Simulation summary

Compound, System, Theory, Remark, Result
clean W(110) surface, "reaction SiH2(NEt2)2 → SiH(NEt2)2* + H* (SiH2(NEt2)2 = bis(diethylamino)silane) at a full inhibitor layer of aniline (bound by aniline → C6H6N* + ½ H2; 2.0 per nm²), less one molecule per cell,, 10 Pa gas pressure, 1.48 nm² cell", transition-state theory on r2SCAN+rVV10, not checked against measurements; assumes that the H is carried off; with estimated vibrations, "log10 of the net turnover frequency in s⁻¹ at 150 °C, neglecting competing reactions 4.3; log10 of the net turnover frequency in s⁻¹ at 250 °C, neglecting competing reactions 4.2; log10 of the net turnover frequency in s⁻¹ at 350 °C, neglecting competing reactions 4.2"
the reaction CoH(PF3)4(g) + 3 SiH2Cl2(g) → CoSi(s) + 2 SiHCl3(g) + 4 PF3(g) + 5/2 H2(g), -, RPBE//rev-vdW-DF2, "this method missed its lab check, putting depositions too far uphill", reaction energy from total electronic energies 0.32 eV; reaction free energy at 200 °C with each gas at 1 bar -2.99 eV; reaction free energy at 300 °C with each gas at 1 bar -3.61 eV; reaction free energy at 400 °C with each gas at 1 bar -4.21 eV
amorphous InGaZnO4 of low density (4.75 g/cm³), "O atom (bonded to 2 In and 1 Ga at 1.86 to 2.11 Å), defect-free, quenched sample 3", HSE06 on r2SCAN geometries, such values missed their lab check; a learned potential made the glass, nuclear quadrupole coupling constant C_Q of ¹⁷O 5.26 MHz
"NH2/OH/NH-terminated amorphous Si2N2O (1.7, 3.4 and 3.4 groups/nm², respectively)", "reaction NH2* + BuSH → SBu* + NH3 (BuSH = butanethiol), 10 Pa gas pressure, 1.18 nm² cell", transition-state theory on r2SCAN+rVV10, this method missed its lab check on sticking probabilities; its edge-sharing tetrahedra may be unusually reactive; one patch of a glass that a learned potential made; the slab has a lower form, "E_a(from adsorbed state, 250 °C) in the Arrhenius rate law 1.22 eV; log10 of the pre-exponential factor for the reaction from the adsorbed state in s⁻¹ at 250 °C 11.5; log10 of the forward rate constant from the adsorbed state (s⁻¹) at 250 °C -0.2; common logarithm of the rate coefficient for the reverse process (per second) at 250 °C 3.5; log10 of the reaction probability per impingement at T = 250 °C -11.2"